Simulation summary

Crystal  Case  Method  Remark  Segregation energy from the film's middle (negative if favorable) [eV per N]
unsupported (110) slab of rutile TiO₂ (space group P42/mnm) containing 6 cation layers  2×1, bare film, 2 substitutional N on O sites and 1 O vacancy in each 38 Å² cell, dopants in the surface-most cation layer  PBEsol on r2SCAN+rVV10 geometries  the same calculation in r2SCAN+rVV10 missed its lab check  -0.389